Compound & Space group & Functional & net magnetic moment μ [μB per atom] \\
\hline
alpha-SeO2 & - & DFT-r2SCAN & 0.0 \\
monoclinic Zn2BiNa3O6 & C2/m & DFT-r2SCAN & 0.0 \\